DFT results

CH2CHCHCH2-precovered Mo(110) (1.8 CH2CHCHCH2 per nm²) with adsorbed C2H5, 1.12 nm² cell by r2SCAN+rVV10//rev-vdW-DF2 (remark: the same calculation in rev-vdW-DF2 missed its lab check on clean surfaces; the layer has a lower arrangement that the search missed) → formation energy with CH4(g) and H2(g) as reference states 0.56 eV, shift in adsorption energy vs. the clean surface (positive if weaker) 0.18 eV
near-interface V_C at SiO2/4H-SiC(11-20), 0.7 Å into the 4H-SiC from interface 1, at a site bonded to 4 Si, Fermi level at the VBM of 4H-SiC, against graphite by r2SCAN (remark: one site in one model; the defect moves or rebonds away from this site; includes a wider rearrangement of the stack; not checked against measurements) → defect formation energy E_f for q = 0 2.24 eV
C2H5/Ru(0001) with 1.3 preadsorbed C6H5C2H5 per nm², 1.59 nm² cell, PhEt: ethylbenzene by optB88-vdW//rev-vdW-DF2 (remark: the same calculation in rev-vdW-DF2 missed its lab check on clean surfaces) → formation energy with CH4(g) and H2(g) as reference states 1.00 eV
interstitial Na near the a-Al2O3/a-InGaZn4O7 interface, 1.4 Å into the amorphous Al2O3 from interface 1, bonded to 6 O at charge +1, Fermi level at the VBM of amorphous InGaZn4O7, against bcc Na by HSE06 (remark: one site in one model; a hybrid's energy for a metal is a doubtful reference; not checked against measurements) → defect formation energy E_f for q = +1 -3.27 eV
CH3N(C)CH2C(CH3)O on Ni(111) by rev-vdW-DF2 (remark: this method missed its lab check) → reaction energy of formation from gaseous CH4, NH3, H2O and H2 4.76 eV
NH2 on MeCp-covered Ir(211) (MeCp coverage 1.6 nm⁻²), 1.82 nm² cell by rev-vdW-DF2 (remark: this method missed its lab check on clean surfaces) → formation energy with NH3(g) and H2(g) as reference states -1.12 eV
SiHCl2 adsorbed on the Co/Si-terminated (100) surface of CoSi precovered with 3.2 Me-amd per nm², 1.56 nm² cell, Me-amd: N,N'-dimethylacetamidinate by r2SCAN+rVV10//rev-vdW-DF2 (remark: the same calculation in rev-vdW-DF2 missed its lab check on clean surfaces; the layer has a lower arrangement that the search missed; the slab's lower magnetic state isn't used) → ΔE_form with HCl, SiH4 and H2 gases as the energy reference -2.41 eV
interstitial K near the interface of HfO2/SiO2 on Si(001) (model 2), 3.2 Å into the amorphous SiO2 from interface 4, the lower (001) face of Si against SiO2, bonded to 5 O at charge +1, Fermi level at the VBM of Si, against bcc K by HSE06 (remark: one site in one model; a hybrid's energy for a metal is a doubtful reference; not checked against measurements) → defect formation energy E_f for q = +1 -2.82 eV
CC(O)CC(CF2)O adsorbate on Al/Cu-terminated η2-CuAl(001) slab (axes b < c < a) by RPBE//rev-vdW-DF2 (remark: the same calculation in rev-vdW-DF2 missed its lab check) → reaction energy of formation from gaseous CH4, H2O, HF and H2 10.44 eV
vacant O site near the junction of HfO2 with the (001) surface of Ge, 0.2 Å into the amorphous HfO2 from interface 2, the lower (001) face of Ge against HfO2, at a site bonded to 2 Ge + 1 Hf, Fermi level at the VBM of Ge, against O2 molecules by r2SCAN (remark: one site in one model; includes a wider rearrangement of the stack; not checked against measurements) → defect formation energy E_f for q = 0 2.81 eV
O vacancy near the interface of amorphous Al2O3 on cubic bixbyite In2O3(001), 0.1 Å into the bixbyite In2O3 from interface 2, at a site bonded to 1 Al + 2 In, Fermi level at the VBM of bixbyite In2O3, against O2 molecules by HISS (remark: one site in one model; not checked against measurements) → defect formation energy E_f for q = +2 -2.27 eV, defect formation energy E_f for q = +1 1.38 eV, defect formation energy E_f for q = 0 4.31 eV
interstitial H near the Al2O3/In0.5Ga0.5As(110) interface, 0.1 Å into the amorphous Al2O3 from interface 2, the lower (110) face of In0.5Ga0.5As against Al2O3, bonded to 1 As at charge +1, bonded to 1 As at charge -1, Fermi level at the VBM of In0.5Ga0.5As, against H2 molecules by r2SCAN (remark: one site in one model; not checked against measurements) → defect formation energy E_f for q = +1 -0.20 eV, defect formation energy E_f for q = 0 0.87 eV